Calculations on AlLu on amorphous ZrO2 with r2SCAN with HSE06 band edges (remark: a learned potential made the glass; doubtful) yield a barrier height Φ<sub>Bp</sub> of 4.33 eV. Calculations on a cubic titanium nitride (100) contact to rhombohedral Ge<sub>4</sub>As<sub>2</sub>Te<sub>7</sub>(0001) with r2SCAN+rVV10 with HSE06 band edges (remark: this method failed a lab check: a barrier's change between two metals on one substrate) yield a barrier height Φ<sub>Bp</sub> of 0.297 eV. Calculations on monolayer PbI2 on PtTe with r2SCAN+rVV10 with HSE06 band edges (remark: this method failed a lab check: a barrier's change between two contacts, against spectra) yield a barrier height Φ<sub>Bp</sub> of 2.02 eV. With r2SCAN with HSE06 band edges, we obtain for the Fe<sub>3</sub>Ru/amorphous alumina interface (remark: a learned potential made the glass; doubtful) a barrier height Φ<sub>Bp</sub> of 3.76 eV. With r2SCAN with HSE06 band edges, we obtain for the SrTa/amorphous hafnium oxide interface (remark: a learned potential made the glass; doubtful) a barrier height Φ<sub>Bp</sub> of 4.64 eV. With r2SCAN+rVV10 with HSE06 band edges, we obtain for Fm-3m Cu(100) on P4/nmm Bi2OS2(001) (remark: this method failed a lab check: a barrier's change between two metals on one substrate) a barrier height Φ<sub>Bp</sub> of 1.35 eV. With r2SCAN with HSE06 band edges, we obtain for the VZr/amorphous zirconia interface (remark: a learned potential made the glass; doubtful) a barrier height Φ<sub>Bp</sub> of 4.16 eV. Calculations on the Ru<sub>3</sub>Lu/amorphous hafnium silicate interface with r2SCAN with HSE06 band edges (remark: a learned potential made the glass; doubtful) yield a barrier height Φ<sub>Bp</sub> of 4.94 eV. With r2SCAN with hybrid band edges, we obtain for the amorphous Be<sub>0.8</sub>Zr<sub>0.2</sub>O<sub>1.2</sub>/4H-SiC interface (remark: a learned potential made the glass) a valence band offset ΔE<sub>v</sub> (positive if lower in Be<sub>0.8</sub>Zr<sub>0.2</sub>O<sub>1.2</sub>) of 2.47 eV. Calculations on a trigonal silicon ditelluride (01-11) contact to cubic lead sulfide (100) with r2SCAN+rVV10 with HSE06 band edges (remark: this method failed a lab check: a barrier's change between two metals on one substrate) yield a barrier height Φ<sub>Bp</sub> of -0.164 eV. With r2SCAN+rVV10 with HSE06 band edges, we obtain for a tetragonal molybdenum disilicide (110) contact to rhombohedral thallium bismuth sulfide (0001) (remark: this method failed a lab check: a barrier's change between two metals on one substrate) a barrier height Φ<sub>Bp</sub> of 0.884 eV. With r2SCAN with HSE06 band edges, we obtain for the rhodium/amorphous hafnium oxide interface (remark: a learned potential made the glass; doubtful) a barrier height Φ<sub>Bp</sub> of 3.19 eV. Calculations on the Ir<sub>3</sub>Si/amorphous zirconia interface with r2SCAN with HSE06 band edges (remark: a learned potential made the glass; doubtful) yield a barrier height Φ<sub>Bp</sub> of 3.27 eV. Calculations on the MgMo/amorphous zirconia interface with r2SCAN with HSE06 band edges (remark: a learned potential made the glass; doubtful) yield a barrier height Φ<sub>Bp</sub> of 4.32 eV. Calculations on Co3Cr on amorphous Al2O3 with r2SCAN with HSE06 band edges (remark: a learned potential made the glass; doubtful) yield a barrier height Φ<sub>Bp</sub> of 3.94 eV. Calculations on the 1L bismuth telluride/titanium(0001) interface with r2SCAN+rVV10 with HSE06 band edges (remark: the sheet didn't stay whole; this method failed a lab check: a barrier's change between two contacts, against spectra) yield a barrier height Φ<sub>Bp</sub> of 1.58 eV. Calculations on Nb3Ti on amorphous ZrO2 with r2SCAN with HSE06 band edges (remark: a learned potential made the glass; doubtful) yield a barrier height Φ<sub>Bp</sub> of 4.17 eV. Calculations on the Mg<sub>3</sub>Be/amorphous alumina interface with r2SCAN with HSE06 band edges (remark: a learned potential made the glass; doubtful) yield a barrier height Φ<sub>Bp</sub> of 4.91 eV. Calculations on the Pd<sub>3</sub>Cr/amorphous silica interface with r2SCAN with HSE06 band edges (remark: a learned potential made the glass; doubtful) yield a barrier height Φ<sub>Bp</sub> of 4.65 eV. Calculations on the Pt<sub>3</sub>Mo/amorphous alumina interface with r2SCAN with HSE06 band edges (remark: a learned potential made the glass; doubtful) yield a barrier height Φ<sub>Bp</sub> of 3.40 eV. With r2SCAN with HSE06 band edges, we obtain for the Al<sub>3</sub>W/amorphous silica interface (remark: a learned potential made the glass; doubtful) a barrier height Φ<sub>Bp</sub> of 5.23 eV. Calculations on the Ti<sub>3</sub>In/amorphous alumina interface with r2SCAN with HSE06 band edges (remark: a learned potential made the glass; doubtful) yield a barrier height Φ<sub>Bp</sub> of 4.56 eV. Calculations on a tetragonal Nb<sub>5</sub>Se<sub>4</sub>(110) contact to rhombohedral Sb<sub>2</sub>TeSe<sub>2</sub>(0001) with r2SCAN+rVV10 with HSE06 band edges (remark: this method failed a lab check: a barrier's change between two metals on one substrate) yield a barrier height Φ<sub>Bp</sub> of 0.668 eV. With r2SCAN with HSE06 band edges, we obtain for the Ga<sub>3</sub>Ta/amorphous silica interface (remark: a learned potential made the glass; doubtful) a barrier height Φ<sub>Bp</sub> of 4.91 eV. Calculations on the amorphous Ba<sub>0.7</sub>La<sub>0.3</sub>O<sub>1.15</sub>/gallium nitride interface with r2SCAN with hybrid band edges (remark: a learned potential made the glass) yield a valence band offset ΔE<sub>v</sub> (positive if lower in Ba<sub>0.7</sub>La<sub>0.3</sub>O<sub>1.15</sub>) of -0.196 eV. Calculations on the Hf<sub>3</sub>Pt/amorphous hafnium oxide interface with r2SCAN with HSE06 band edges (remark: a learned potential made the glass; doubtful) yield a barrier height Φ<sub>Bp</sub> of 4.47 eV. With r2SCAN with HSE06 band edges, we obtain for the Co<sub>3</sub>Ta/amorphous alumina interface (remark: a learned potential made the glass; doubtful) a barrier height Φ<sub>Bp</sub> of 4.22 eV. Calculations on the amorphous Si<sub>0.5</sub>Ta<sub>0.5</sub>O<sub>1.93</sub>N<sub>0.21</sub>/4H-SiC interface with r2SCAN with hybrid band edges (remark: a learned potential made the glass) yield a valence band offset ΔE<sub>v</sub> (positive if lower in Si<sub>0.5</sub>Ta<sub>0.5</sub>O<sub>1.93</sub>N<sub>0.21</sub>) of 2.09 eV. Calculations on the CoMn/amorphous zirconia interface with r2SCAN with HSE06 band edges (remark: a learned potential made the glass; doubtful) yield a barrier height Φ<sub>Bp</sub> of 3.65 eV. Calculations on AlIr on amorphous HfO2 with r2SCAN with HSE06 band edges (remark: a learned potential made the glass; doubtful) yield a barrier height Φ<sub>Bp</sub> of 3.94 eV. Calculations on the 1L lead iodide/nickel(100) interface with r2SCAN+rVV10 with HSE06 band edges (remark: the sheet didn't stay whole; this method failed a lab check: a barrier's change between two contacts, against spectra) yield a barrier height Φ<sub>Bp</sub> of 1.42 eV. With r2SCAN with HSE06 band edges, we obtain for the Fe<sub>3</sub>V/amorphous hafnium oxide interface (remark: a learned potential made the glass; doubtful) a barrier height Φ<sub>Bp</sub> of 3.85 eV.